Calculated properties

r2SCAN gives a Zn atom (neighbours O at 1.90, 1.97 and 2.02 Å; H at 1.72 Å; nearest metal Zn at 2.75 Å; 1.72 Å from the defect) at an O vacancy holding one H (charge -1; as H on metal; the missing O was bonded to 1 In and 2 Zn; nearest metals Zn at 1.8 Å, Zn at 2.0 Å, In at 2.2 Å, In at 3.2 Å and Zn at 3.3 Å) in amorphous indium zinc oxide with an atomic In:Zn ratio of 1:2 (remark: not checked against measurements; a learned potential made the glass; it may ionize in a larger cell; metals trap two of the electrons, and in HSE06 such forms are almost never as stable as charge +1; without the cell's charged background, about 0.2 eV higher per unit of positive charge; with the core hole its sign may differ) a ΔE_B(Zn 1s, initial state) with respect to the pristine-film Zn average of 0.60 eV and an initial-state contribution to the Zn 1s binding energy shift, referenced to the same atom with no defect present of 0.92 eV.

harmonic transition-state theory on rev-vdW-DF2 gives the reaction CH3CH2CH2C* → CH3CH2CHC* + H* on Ru(0001) (remark: this method missed its lab check on barriers) a log10 k_fwd (s⁻¹) at 200 °C of 10.7, a log10 k_fwd (s⁻¹) at 300 °C of 11.1, a log10 k_fwd (s⁻¹) at 400 °C of 11.4 and a log10 k_b (s⁻¹ per site, unit coverages) at 300 °C of 7.9.

r²SCAN-D4//ωB97X-D3(BJ) gives the gas-phase dissociation Rh(MeCp)(cod) → Rh(cod) + MeCp (cod: 1,5-cyclooctadiene) (remark: not checked against measurements) a dissociation energy at 0 K of 3.84 eV.

optB88-vdW//rev-vdW-DF2 predicts that CH3C(CH)N adsorbed on the (111) facet of CoSi2 with Si as the terminating layer (remark: the same calculation in rev-vdW-DF2 missed its lab check) has a formation energy E_f with respect to gaseous CH4, NH3 and H2 of 2.70 eV.

r²SCAN (VASP) gives substitutional B on the Ga site at the (111) intrinsic stacking fault in GaP (space group F-43m) (net charge 0, measured from its energy on the bulk site) (remark: not checked against measurements) a site energy at 0.4 Å from the fault center toward the cation face (hexagonal stacking) of 0.051 eV, a segregation energy E_seg (negative if favourable) in locally hexagonal stacking, 2.8 Å from the fault centre on the anion-face side of 0.068 eV, a relative energy of the site with local cubic stacking 3.6 Å from the fault midplane on the cation-face side of -0.006 eV, a relative energy of the site in a cubic-stacked layer 5.9 Å from the fault centre towards the anion-terminated face of 0.010 eV and a relative energy of the site with local cubic stacking 9.9 Å from the fault midplane on the cation-face side of 0.000 eV.

r²SCAN-D4/SMD//B3LYP-D4 predicts that borosilicate glass B-O scission by H3PO4 (aqueous, cluster model B(OH)2-OSi(OH)3) (plus 2 explicit H2O, etchant conc. 1 M, proceeding associatively) (remark: this method missed its lab check) has a complexation free energy at 25 °C (reactant complex minus separated reactants) of 4.2 kJ/mol, a Gibbs free energy change at 25 °C from the separated reactants to transition state 1 (B-O bond-forming step) of 27.1 kJ/mol, a Gibbs energy change from the separated reactants to the first intermediate (adduct) at 25 °C of 18.3 kJ/mol, a G_rel of intermediate 2 (adduct, 25 °C, reference: reactants at infinite separation) of 37.3 kJ/mol, a Gibbs free energy of TS3 (B-O bond cleavage) relative to the separated reactants at 25 °C of 49.2 kJ/mol and a relative free energy of the product complex (PC) at 25 °C, with the sum of the isolated reactants set to zero of 22.5 kJ/mol.

ωB97M-V//ωB97X-D3(BJ) predicts that the gas-phase dissociative ionization e⁻ + SiMe(OH)2 → SiMe(OH)⁺ + OH + 2 e⁻ (remark: not checked against measurements) has a thermochemical threshold E_th(0 K) of 11.93 eV.

r2SCAN gives an In atom (bonded to 7 O; to 6 O without the defect; 3.98 Å from the defect) at an O vacancy (charge 0; the missing O was bonded to 2 In and 1 Ga; nearest metals In at 1.5 Å, In at 1.8 Å, Ga at 1.9 Å, Ga at 3.5 Å and In at 3.6 Å) in amorphous indium gallium oxide with an atomic In:Ga ratio of 2:1 (remark: such values missed their lab check, which had only other elements; a learned potential made the glass) a C_Q (e²qQ/h) of ¹¹⁵In of -251 MHz and an EFG tensor asymmetry of 0.66.

ωB97M-V//ωB97X-D3(BJ) gives the gas-phase dissociation InCl2(OSiMe3)⁺ → InCl2 + OSiMe3⁺ (rearranged) (remark: not checked against measurements) an energy change on dissociation at 0 K of 0.53 eV.

r²SCAN+rVV10 predicts that a single Mo adatom on Mo(110) with a 3:1 Mo:Co mixed surface layer (remark: not checked against measurements; the added element's arrangement is assumed) has a hopping barrier along the easiest diffusion direction of 0.791 eV and a barrier for replacement of a surface-layer atom by the adatom (exchange process) of 1.307 eV.

ωB97M-V/SMD//B3LYP-D4 gives the aqueous cleavage of the Si-C bond of Si(OH)3-C2H5 (a cluster model of a low-k film, as made or after a plasma) by F⁻ (plus 3 explicit H2O, etchant conc. 1 M, proceeding associatively) (remark: this method missed its lab check) a gas-phase electronic contribution to the activation free energy at 25 °C of 18.6 kJ/mol, a contribution of implicit solvation to the free energy of activation at 25 °C of 86.7 kJ/mol, a ΔZPVE term in ΔG‡ (25 °C) of 5.6 kJ/mol, a thermal enthalpy contribution to the Gibbs free energy of activation at 25 °C of -5.1 kJ/mol and a −TΔS‡ at 25 °C of 65.3 kJ/mol.

r²SCAN + one-dimensional multiphonon theory with HSE06 coupling gives O-site P in InGaZnO4 (space group P2/m) (cation-ordered model, O sublattice site surrounded by 3 In + 1 Zn at 2.12 Å on average, spin moment 0 μB at charge +7 and 1 μB at charge +6, higher-energy local minimum at charge +7) (remark: it has rearranged away from the named sites; one charge is never the lowest (negative U); an unsure charge correction; one vibration describes it poorly; one charge would lose its carrier to a band; from an extrapolated curve; near or past the s-wave limit, so it only shows fast capture; such values missed their lab check badly, and real capture can be far faster) an electron capture cross-section σ_n at 300 K via direct multiphonon emission, defect charge q = +7 before capture of 1.4e-13 cm².

a collision-limit estimate on ωB97M-V//PBE0-D3(BJ) gives the gas-phase reaction As(nPr)3 → As(nPr)2 + nPr (remark: not checked against measurements) an upper bound on log10(k∞/s⁻¹) at 200 °C of -8.2, an upper bound on log10(k∞/s⁻¹) at 300 °C of -3.1 and an upper bound on log10(k∞/s⁻¹) at 400 °C of 0.5.

rev-vdW-DF2 predicts that gaseous CuC11H23N2O, the monomer of Cu2(C11H23N2O)2 (C11H23N2O has SMILES CC(C)N=C([N-]C(C)C)OC(C)(C)C) (from the crystal with space group Pbca, 4 formula units per primitive cell) has a dipole moment of 1.20 D and a smallest harmonic vibrational wavenumber ν̃_min of 22 1/cm.

transition-state theory on optB88-vdW//r²SCAN+rVV10 predicts that the reaction N-H* + MoF6 → N-MoF5* + HF on a-Si3N4 with 4.3 F/nm² and 4.3 NH/nm² (supercell area 1.16 nm², p_gas = 10 Pa) (remark: r2SCAN+rVV10 missed its lab check on sticking probabilities; its edge-sharing tetrahedra may be unusually reactive; one patch of a glass that a learned potential made; the slab has a lower form; with estimated vibrations) has an Arrhenius activation energy of the reaction from the adsorbed state at 250 °C of 0.87 eV, a log10(k/s⁻¹) from the adsorbed state at 250 °C of 5.1, a lg(k_rev/s⁻¹), T = 250 °C of 3.8 and a decadic logarithm of the reaction probability per incident molecule at 250 °C of -9.1.

HSE06-D3(BJ) on r²SCAN+rVV10 geometries gives a two-layer vdW heterostructure stacked AbA BcB with MoSe2 beneath MoSSe (Se-Mo-S from the bottom) (stacking sequence read from the bottom up, capital letters denote anions, lattice-matched by strain) (remark: not checked against measurements) a dipole potential step (upper vacuum relative to lower vacuum) of -812.0 mV.

rev-vdW-DF2 predicts that the reaction Ni(CH3N(CH3)CHCH(CH3)O)(dmap)* → Ni(dmap)* + CH3N(CH3)CHCH(CH3)O* on Ni/Si-terminated NiSi(111) (dmap: 1-dimethylamino-2-propoxide) (remark: this method missed its lab check; the saddle has no imaginary mode on a rigid slab; the barrier may be too low, as DFT didn't follow the whole path) has a reaction barrier measured from the adsorbed reactant of 0.23 eV.

r²SCAN+rVV10 gives the reaction O-H* + SiMe2(NMe2)2 → O-SiMe2(NMe2)* + HNMe2 (first ligand exchange) on OH-covered a-SiO2 with 4.1 OH nm⁻² (1.45 nm² simulation cell) (remark: not checked against measurements; one patch of a glass that a learned potential made; other bonds change too) an E(separated products) − E(separated reactants) of -0.95 eV, a product-complex energy relative to the separated reactants (products adsorbed, not yet desorbed) of -1.82 eV and a ΔE_des of the gaseous product of 0.87 eV.

ωB97X-D3(BJ) predicts that gaseous TaCl5(py) (name: pentachloro(pyridine)tantalum) has a shortest center-to-ligand Ta-Cl distance of 2.270 Å, a longest Ta(center)–Cl(ligand) distance of 2.329 Å, a Ta–N distance of 2.346 Å, a smallest ∠(Cl–Ta–Cl) of 89 deg, a largest ∠Cl–Ta–Cl of 167 deg and a Cl-Ta-N bond angle (min.) of 84 deg.

HSE06 on r²SCAN geometries gives slip by 1/2[1-10] on (111) in ZnTe (space group F-43m) (in the shuffle set, with 10×10²⁰ free holes per cm³) (remark: not checked against measurements) an unstable stacking fault energy γ_usf with in-plane relaxation also allowed of 634 mJ/m².

r2SCAN gives Hf-site Mo in baddeleyite-type HfO2 (spin magnetic moments of 1 and 0 μB in charge states -3 and -4, respectively, metastable in charge state -3) (remark: one charge is never the lowest (negative U); one charge would lose its carrier to a band; the host also self-traps holes; such energies were too low in their lab check) a photon energy of vertical emission on hole capture at charge -4, if radiative of 3.88 eV.

transition-state theory on optB88-vdW//r²SCAN+rVV10 predicts that the reaction MoCl4* + H2 → MoHCl3* + HCl on TiN(111), with a full layer of O in the places of the next N, and H on one O in three, carrying the product of O-H* + MoCl5 → O-MoCl4* + HCl (supercell area 0.93 nm², p_gas = 10 Pa) (remark: not checked against measurements; a higher saddle may lie on the way; an unconfirmed saddle; from a constrained structure, not a true saddle; the precursor's own reaction is doubtful) has a decadic logarithm of the reaction probability per incident molecule at 250 °C of -11.9.

r²SCAN+rVV10//rev-vdW-DF2 predicts that ScCp2Cl* + Al(CH3)3* → ScCp2* + Al(CH3)3Cl* on the Al/Sc-terminated Al3Sc(111) surface (remark: this method puts whole depositions too far uphill; an adsorbate has partly split) has a reaction energy with each species adsorbed separately of 0.46 eV.

r²SCAN+rVV10 gives a surface Ir atom (bonded to 9 Ir, and to N of the adsorbate; 1.2 Å below the adsorbate-free surface's top heavy atom) beside intact adsorbed NH3 on Ir(111)-(2×2) with 0.25 ML of O in fcc sites (adsorbate coverage of 0.98 per nm²) a minimum Ir–Ir bond length of 2.72 Å, a maximum Ir–Ir bond length of 2.73 Å and a r(Ir_surf–N_ads) of 2.13 Å.

r2SCAN predicts that HfO2 (polar orthorhombic, Pca2_1) co-doped with Gd on 6.25% and Ce on 3.12% of cation sites, with charge-compensating vacancies on 1.56% of the O sublattice (zero stress, single Hf29Gd2CeO63 SQS, single domain, axis 1 ∥ long axis, axis 3 ∥ P (fluorite reference)) (remark: not checked against measurements) has a piezoelectric charge coefficient (d33) of -1.7 pm/V, a piezoelectric charge coefficient (d31) of -3.1 pm/V, a piezoelectric charge coefficient (d32) of -2.0 pm/V, a piezoelectric charge coefficient (d15) of -2.9 pm/V, a piezoelectric charge coefficient (d24) of 6.9 pm/V and a piezoelectric strain coefficient d33,f of a laterally clamped film, along c of -3.27 pm/V.

ωB97M-V without VV10//ωB97X-D3(BJ) predicts that gaseous SiCl3(dmae) (name: trichloro(2-dimethylaminoethoxy)silane) has a dipole moment of 3.73 D.

PBE0-D3(BJ)/SMD//B3LYP-D4 gives the aqueous cleavage of the Si-O bond of SiH2(OSiH3)-OSiH3 (a cluster model of hydrogen silsesquioxane) by water (helped by H3PO4) (plus 3 explicit H2O, etchant conc. 1 M, proceeding associatively) (remark: this method missed its lab check; the change with temperature is unreliable) a log10(k_Eyring/s⁻¹) per bond at 80 °C with 1 mol/L etchant of 0.7 and a log10(k_Eyring/s⁻¹) per bond at 160 °C with 1 mol/L etchant of 1.0.

rev-vdW-DF2//r²SCAN+rVV10 gives an inhibitor layer of phenol (bound by phenol + OH* → C6H5O* + H2O) on amorphous Al2O3 film surface with an areal OH density of 7.2/nm² (1.11 nm² periodic slab model) (remark: r2SCAN+rVV10 missed its lab check on layers' densities and losses; one patch of a glass that a learned potential made; the slab has a lower form) an incremental reaction energy per molecule from 0 to 0.9 molecules per nm² of -0.46 eV, an incremental reaction energy per molecule from 0.9 to 1.8 molecules per nm² of -0.39 eV, an incremental reaction energy per molecule from 1.8 to 2.7 molecules per nm² of -0.25 eV, an incremental reaction energy per molecule from 2.7 to 3.6 molecules per nm² of -0.28 eV and an incremental reaction energy per molecule from 3.6 to 4.5 molecules per nm² of 0.45 eV.

HSE06 gives magnesium substituting for indium together with added hydrogen near the amorphous Al2O3/amorphous In3GaZn2O8 interface (2.4 Å deep in a-In3GaZn2O8, measured from interface 1) (remark: one site in one model; includes a wider rearrangement of the stack; not checked against measurements) an E_b(H) referenced to H interstitial 5.3 Å inside a-In3GaZn2O8, bound > 0, E_F = E_V of a-In3GaZn2O8 of -0.37 eV and a binding energy (positive if bound) relative to interstitial H 5.3 Å into the amorphous In3GaZn2O8, Fermi level at mid-gap of amorphous In3GaZn2O8 of -0.26 eV.

scalar-relativistic LDA gives the N–P pair (neutral atoms, isolated) (lowest-energy electronic solution found, classical scattering integral over the repulsive part of the pair potential, energy as E_CM) (remark: not checked against measurements) an elastic momentum-transfer cross section Q_m at 100 eV of 1.98 Å², an elastic momentum-transfer cross section Q_m at 300 eV of 1.03 Å², an elastic momentum-transfer cross section Q_m at 1000 eV of 0.426 Å² and an elastic momentum-transfer cross section Q_m at 3000 eV of 0.165 Å².

LAK on r²SCAN geometries gives a Zn atom (bonded to 4 O; 3.41 Å from the defect) at an O vacancy holding one H (charge +1; as H on metal; the missing O was bonded to 2 In and 2 Zn; nearest metals In at 2.1 Å, Zn at 2.2 Å, In at 2.5 Å, Zn at 2.7 Å and Zn at 2.7 Å) in amorphous indium zinc oxide with an atomic In:Zn ratio of 1:3 (remark: such values missed their lab check; a learned potential made the glass) a nuclear quadrupole coupling constant C_Q of ⁶⁷Zn of -32.7 MHz.

r2SCAN predicts that an O atom (bonded to 3 In; 3.15 Å from the defect) at an O vacancy holding two H (charge +2; as one H on metal and a hydroxyl; the missing O was bonded to 4 In; nearest metals In at 2.0 Å, In at 2.3 Å, In at 2.4 Å, In at 3.0 Å and In at 3.7 Å) in amorphous In2O3 (remark: not checked against measurements; a learned potential made the glass; without the cell's charged background, about 0.2 eV higher per unit of positive charge; with the core hole its sign may differ) has a ΔE_B(O 1s, initial state) with respect to the pristine-film O average of -0.13 eV and an initial-state contribution to the O 1s binding energy shift, referenced to the same atom with no defect present of 0.09 eV.